AgCNS (C2/c), B substituting for C, 1 in 8; rMS-RPBEl (remark: doubtful: it includes the strain energy of another functional's geometry); substitution energy E_sub 0.7 eV
Ni5Pt3GeSi3 (Pm, no. 6), neutral Ge on the Si site (next to 6 Ni and 3 Pt), 24-atom simulation cell; DFT (r2SCAN); mean outward displacement of first-shell atoms from the defect site 0.057 Å; max. displacement of host atoms 0.106 Å
Ni7Co (P-6m2, no. 187), neutral interstitial C atom, 24-atom supercell, Ni-rich conditions; DFT-PBEsol; energy of formation 0.7 eV
Co3FeGe (Cmcm, no. 63), (110)-oriented surface, 7.6 Å thick film; DFT-PBEsol; average nearest-neighbor distance ⟨dNN⟩ 2.353 Å; slab thickness d between the centres of the outermost atoms 6.745 Å; shortest interatomic distance 2.197 Å
Ir2In3, (0001) film, about 11 Å thick, with Zn for the outermost In; optB88-vdW; computed energy gap 0.0 eV
akimotoite (MgSiO3), In incorporated on the Si sublattice, 1/8 substitution; DFT (r2SCAN); net μ_spin per cell 1 μ_B; largest local spin magnetic moment μ_spin 0.091 μ_B
monoclinic Sr2SiO4, Ag incorporated on the Sr sublattice (8-fold site), 1/8 substitution; DFT-PBEsol; substitution energy E_sub 7.5 eV
ZrK2F6 (C2/c, no. 15), neutral Zr-site vacancy, 54-atom simulation cell; r2SCAN+rVV10 (remark: doubtful); computed largest spacing between adjacent energy levels near the Fermi level 4.247 eV
RuRhAl12 (Amm2); DFT-PBEsol; lattice parameter a 8.950 Å; cell parameter along the b axis 7.426 Å; unit-cell parameter c 6.550 Å
CoMo3 (Pm-3n, no. 223), Pd incorporated on the Co sublattice, 1/8 substitution; DFT (r2SCAN); density of states N(E) averaged over approximately EF ± 0.4 eV 0.874 states/eV per atom; spin polarization near the Fermi level -16.62 %; net μ_spin per cell 15.59 μ_B; largest local spin magnetic moment μ_spin 1.712 μ_B
ZnZr6Sb2 (P-62m, no. 189), (10-10)-oriented surface, 19.8 Å thick film; DFT-PBEsol; surface energy 1.8 J/m²
Mg2C (Fm-3m, no. 225), (110)-oriented surface, 7.7 Å thick film; hybrid DFT (HSE06); IP 4.2 eV